DFT results

A C atom (in C6H18HfMgN3O; bonded to 3 H and N; one of 6 alike) of the adsorbed product of the step Mg-O-H* + Hf(NMe2)4 → Mg-O-Hf(NMe2)3* + HNMe2 (earlier: MgCp2 binds at O-H and loses Cp as CpH, then H2O replaces the grafted group's Cp with OH, releasing CpH) on α-cristobalite SiO2(101) with 4.9 Q³ silanols/nm² (0.61 nm⁻² coverage) was studied in HSE06 ΔSCF on r2SCAN+rVV10 geometries (remark: its lab check passed, but had no case like this; the product may have lower forms), where its core-level C 1s binding energy (from the vacuum level of the adsorbate-free surface, calibrated to one measured line) equals 291.48 eV.